Simulation summary

Within r²SCAN+rVV10, K2BeGeSe4 (space group I-4) is found to have a nearest-neighbour bond length d(Be–Se) of 2.25 Å, a nearest-neighbour bond length d(Ge–Se) of 2.38 Å and a nearest-neighbour bond length d(K–Se) of 3.20 Å.
The 99Ru Mössbauer effect in DyRu2SiC (space group #63) was studied in r2SCAN meta-GGA, where its chemical isomer shift of Ru relative to ruthenium metal equals -0.11 mm/s, its e²qQ for Ru equals -0.65 mm/s, its electric field gradient V<sub>zz</sub> at Ru equals -8.37 ×10²¹ V/m² and its EFG asymmetry parameter η at the Ru site equals 0.50.
Within r2SCAN meta-GGA, tetragonal magnesium tungsten oxide MgWO<sub>4</sub> (space group I4<sub>1</sub>/amd, tetragonal) is found to have an average electron effective mass of 1.80 m_0.
Within r2SCAN meta-GGA, tetragonal intermetallic LaMg<sub>6</sub>Ga<sub>2</sub> (space group P4/mmm, tetragonal) is found to have a mean atomic volume of 22.8 A^3/atom.
DyCu4Al8 (space group #139) was studied in r2SCAN meta-GGA, where its rigidity modulus equals 73.3 GPa, its modulus of elasticity equals 181 GPa, its Poisson's ratio (μ) equals 0.24, its calculated density equals 5.41 g/cc, its K equals 115 GPa and its universal anisotropy equals 0.03.
cubic intermetallic Ce<sub>3</sub>Tl (space group Pm-3m, cubic) was studied in r2SCAN meta-GGA, where its interband contribution to ε<sub>2</sub> at 3 eV equals 12 and its interband contribution to ε<sub>2</sub> at 5 eV equals 7.2.
Within r²SCAN+U, monoclinic silver nickel cobalt fluoride AgNiCoF<sub>6</sub> (space group C2/c, monoclinic) is found to have an electric field gradient V<sub>zz</sub> at Co of 17.9 ×10²¹ V/m², an EFG asymmetry parameter η at the Co site of 0.81, a magnitude of the Co quadrupole coupling constant of 182 MHz and a highest nuclear quadrupole resonance frequency of cobalt of 36.3 MHz.
Within r2SCAN meta-GGA, monoclinic strontium actinium neptunium nitride Sr<sub>2</sub>AcNpN<sub>4</sub> (space group P2/m, monoclinic) is found to have a m<sub>e</sub>* (DOS) of 0.71 m_0, an effective density of states for electrons at room temperature of 1.5e+19 cm⁻³, an energy offset of the next same-spin conduction band of 0.35 eV, a m<sub>h</sub>* of 4.5 m_0, a DOS effective mass m*<sub>DOS</sub> (holes) of 6.8 m_0 and an effective DOS N<sub>v</sub> (T = 300 K) of 4.4e+20 cm⁻³.
Within r²SCAN+rVV10, rhombohedral barium gadolinium lutetium sulfide Ba<sub>3</sub>GdLuS<sub>6</sub> (space group R-3c, rhombohedral) is found to have an energy separation between the spin-up and spin-down valence band maxima of 0.05 eV and a conduction band edge splitting ΔE<sub>c</sub> between spin channels of 0.24 eV.
cubic lithium magnesium silicide Li<sub>2</sub>MgSi (space group P-43m, cubic) was studied in r2SCAN meta-GGA, where its calculated VBM–CBM gap equals 0.36 eV.
orthorhombic intermetallic Ta<sub>3</sub>W<sub>2</sub>Mo<sub>3</sub> (space group Immm, orthorhombic) was studied in r2SCAN meta-GGA, where its Fermi-level DOS projected onto Ta 5d orbitals (per eV per Ta atom) equals 0.28, its Fermi-level DOS projected onto W 5d orbitals (per eV per W atom) equals 0.31 and its Fermi-level DOS projected onto Mo 4d orbitals (per eV per Mo atom) equals 0.42.
monoclinic rubidium lead plutonium telluride Rb<sub>2</sub>PbPuTe<sub>4</sub> (space group P2/m, monoclinic) was studied in r²SCAN+rVV10, where its hole effective mass at 4° from the a axis equals 0.73 m_0, its m<sub>h</sub>* along b equals 1.9 m_0 and its hole effective mass at 4° from the normal to the ab plane equals 6.4 m_0.